DFT results

compound; method; Ti spin moment [μ_B]
half-Heusler TiNiSb; vdW-DF-cx; 0.00